Calculated properties

DFT-r2SCAN run on Al₆N₃O [P3m1, no. 156] finished: cell volume per atom = 11.8 A^3/atom